Crystal & Space group & Theory & Result & lab value \\
\hline
CaPbTi2O6 & Pmc21 & r2SCAN+rVV10 & ρ 6.22 g cm⁻³; formation energy with respect to competing phases 18 meV atom⁻¹; crystal binding energy relative to isolated atoms 6.26 eV/atom & - \\
Ba2ZnBr3Cl3 & P3 & r2SCAN+rVV10 & ρ 4.67 g cm⁻³; formation energy with respect to competing phases 83 meV atom⁻¹; crystal binding energy relative to isolated atoms 3.82 eV/atom & - \\
La2Ir2I (lanthanum iridium iodide) & R-3m & r2SCAN+rVV10 & ρ 9.25 g cm⁻³; formation energy with respect to competing phases 6 meV atom⁻¹; crystal binding energy relative to isolated atoms 6.11 eV/atom; density of states at the Fermi level 0.48 per eV per atom & - \\
Ni3Ga2Al intermetallic & P6/mmm & DFT (r2SCAN) & ρ 6.86 g cm⁻³; crystal binding energy relative to isolated atoms 4.30 eV/atom; density of states at the Fermi level 0.357 per eV per atom & - \\
gallium(III) telluride & Cc & DFT (r2SCAN) & ρ 5.37 g cm⁻³; formation energy with respect to competing phases 7 meV atom⁻¹; crystal binding energy relative to isolated atoms 2.89 eV/atom & Ga2Te3 (F-43m): cohesive energy = 3.04 eV per atom (heats of formation); Ga2Te3 (sphalerite, F-43m): density = 5.75 g/cm³ \\
tantalum arsenide & I41md & DFT (r2SCAN) & ρ 12.25 g cm⁻³; formation energy with respect to competing phases -54 meV atom⁻¹; crystal binding energy relative to isolated atoms 6.05 eV/atom; density of states at the Fermi level 0.05 per eV per atom & - \\
YbIn2Sn intermetallic & P4/mmm & DFT (r2SCAN) & ρ 8.69 g cm⁻³; formation energy with respect to competing phases -4 meV atom⁻¹; crystal binding energy relative to isolated atoms 2.99 eV/atom; density of states at the Fermi level 0.60 per eV per atom & - \\
KPd3Pb2 intermetallic & P6mm & DFT (PBEsol) & ρ 9.60 g cm⁻³; density of states at the Fermi level 0.70 per eV per atom & - \\
Zr3CCl4 & P3m1 & vdW-DF3-opt2 & ρ 4.61 g cm⁻³; formation energy with respect to competing phases 1 meV atom⁻¹; density of states at the Fermi level 0.21 per eV per atom & - \\
monoclinic sodium hexafluoroaluminate & - & DFT (r2SCAN) & ρ 3.02 g cm⁻³; formation energy with respect to competing phases -34 meV atom⁻¹; crystal binding energy relative to isolated atoms 4.61 eV/atom & density = 2.9 g/cm³ (monoclinic, 293 K) \\
UV2O8 & C2/m & r2SCAN+rVV10 & ρ 5.55 g cm⁻³; formation energy with respect to competing phases 39 meV atom⁻¹; crystal binding energy relative to isolated atoms 6.25 eV/atom & UV2O8 (orthorhombic, Pnma): density = 4.43 g/cm³ (experimental density) \\
bismuth arsenate & Pmn21 & DFT (r2SCAN) & ρ 6.60 g cm⁻³; formation energy with respect to competing phases 37 meV atom⁻¹; crystal binding energy relative to isolated atoms 4.14 eV/atom & BiAsO4 (phase not stated): density = 7.14 g/cm³ \\
Ni5Al3 & Cmmm & DFT (r2SCAN) & ρ 6.85 g cm⁻³; formation energy with respect to competing phases -9 meV atom⁻¹; crystal binding energy relative to isolated atoms 4.81 eV/atom; density of states at the Fermi level 0.47 per eV per atom & density = 6.7 g/cm³ \\
BaPb3S4 (barium lead sulfide) & R-3m & DFT (r2SCAN) & ρ 6.53 g cm⁻³; formation energy with respect to competing phases 20 meV atom⁻¹; crystal binding energy relative to isolated atoms 3.88 eV/atom & - \\
α-NaFeO2-type SrHfN2 & - & r2SCAN+rVV10 & ρ 8.63 g cm⁻³; formation energy with respect to competing phases -122 meV atom⁻¹; crystal binding energy relative to isolated atoms 6.23 eV/atom & - \\
Rh2IrPt4Cu2 intermetallic & I4mm & r2SCAN+rVV10 & ρ 17.40 g cm⁻³; formation energy with respect to competing phases 22 meV atom⁻¹; crystal binding energy relative to isolated atoms 5.87 eV/atom; density of states at the Fermi level 0.94 per eV per atom & - \\